Task: estimate the transition-state theory with Eckart tunneling on CCSD(T)//ωB97X-D3(BJ) result for the gas-phase ligand exchange SiH3I + AlH3 → SiH4 + AlH2I (remark: not checked against measurements; its basis overbinds saddles with such heavy atoms, so the barrier is probably too low).
Answer: log10 rate constant (cm3 molecule-1 s-1, 100 °C, high-P limit) -14.5, log10 rate constant (cm3 molecule-1 s-1, 200 °C, high-P limit) -14.0, log10 rate constant (cm3 molecule-1 s-1, 300 °C, high-P limit) -13.7 and log10 rate constant (cm3 molecule-1 s-1, 400 °C, high-P limit) -13.5

Q: What does RPBE on r2SCAN+rVV10 geometries give for a short-circuited TiN(111)/Al0.67Sc0.33N(0001)/TiN(111) capacitor with a wurtzite film and Ti-terminated electrodes (8 cation planes thick, ordered alloy with zigzag chains of the rarer cation, rock-salt TiN strained to fit the film, abrupt single-domain model, with 1/3 H added for each outermost cation at its top interface, polarized toward the top interface) (remark: the same calculation in HSE06 missed its lab check; the electrode is strained by up to 5.6%)?
A: The n-type SBH (polarization away from the interface) is 0.62 eV, the electron SBH at the interface on the head side of the polarization vector is 1.34 eV, the φBp at the interface where P points from the electrode into the film is 2.41 eV and the hole injection barrier at the electrode to which the polarization points is 1.69 eV.

Q: What does r2SCAN+rVV10 give for the etch step *NH2 + *NH → *N + NH3(g) (NH3 forming from NH2 and a neighbouring NH; once the site has reacted with 3 HBr) on bare AlN(10-10) (0.93 nm² cell)?
A: The change in surface-normal dipole per cell at the TS vs. the pre-reaction surface (outward positive) is -0.04 e Å, the top of the slab's occupied states relative to vacuum at the end of the step, with any evolved gas removed is -6.88 eV, the lowest unoccupied energy level of the slab relative to vacuum after the reaction step and removal of any gaseous product is -4.43 eV and the outward surface dipole change per cell from before to after the step, with any gas-phase product removed is -0.22 e Å.

Task: estimate the r2SCAN on PBEsol geometries result for Ta randomly substituted for Rh in metallic rhodium (space group Fm-3m) (12.0 defects per 100 lattice sites).
Answer: rough proportion of the projected density of states (PDOS) at the Fermi energy due to rhodium 95 % and rough proportion of the projected density of states (PDOS) at the Fermi energy due to tantalum 5 %

Task: estimate the harmonic transition-state theory on r2SCAN+rVV10//rev-vdW-DF2 result for the CH3N(CH3)CH2CHN(CH3)CH3* → CH3N(CH3)CH2CH* + N(CH3)2* step on the Ni/Si-terminated NiSi(010) slab (bulk axes ordered b < a < c) (remark: the same calculation in rev-vdW-DF2 missed its lab check on barriers).
Answer: log10 k_fwd (s⁻¹) at 200 °C 5.9, log10 k_fwd (s⁻¹) at 300 °C 7.3, log10 k_fwd (s⁻¹) at 400 °C 8.3 and log10 of the site-normalized backward rate constant in s⁻¹ at unit coverages, 300 °C -1.4

Q: What does RPBE give for Ru at the coherent interface of Ir(111) with Ru(0001) (solute coverage 1 atom per 0.77 nm², 1:1 coincidence cell, 0° rotation, Ru strained 0.5% and 0.5%) (remark: the same calculation in r2SCAN missed its lab check; an idealized interface, with no sites tried inside the Ru; the conductor would break within itself first)?
A: The effect of solute on work of separation, per solute atom, Rice-Wang (positive = cohesion-enhancing, negative = embrittling), Ru-side fracture surface carrying the solute is 1.29 eV.

Task: estimate the harmonic transition-state theory on RPBE//rev-vdW-DF2 result for the reaction Ir(EtCp)(cod)* → Ir(cyclo[CCH2CH2CHCHCH2CH2CH])(EtCp)* + H* on Ir(111) precovered with 3.7 CO per nm² (1.61 nm² cell, cod: 1,5-cyclooctadiene) (remark: may be too fast, as any rise to the separated fragments isn't counted; the reactant is unbound in this method, so this means little).
Answer: log10 k_fwd (s⁻¹) at 200 °C 6.8, log10 k_fwd (s⁻¹) at 300 °C 7.9 and log10 k_fwd (s⁻¹) at 400 °C 8.7

Q: What does LAK ΔSCF on r2SCAN geometries give for a Ga atom (with a share of the trapped electrons; neighbours O at 1.90, 1.92 and 1.92 Å; nearest metal Ga at 3.08 Å; 1.56 Å from the defect) at an O vacancy with one H 2.6 Å away (charge -1; as H on metal; the missing O was bonded to 2 In and 1 Ga; the metals nearest to the vacant site are Ga at 1.6 Å, In at 1.9 Å, In at 2.0 Å, Ga at 3.6 Å and In at 3.7 Å) in amorphous In-Ga oxide (In:Ga = 1:1) (remark: not checked against measurements; a learned potential made the glass; metals trap two of the electrons, and in HSE06 such forms are almost never as stable as charge +1; without the cell's charged background, about 0.2 eV higher per unit of positive charge)?
A: The gallium 2p core-level binding energy minus its mean value in the film without defects is -0.72 eV.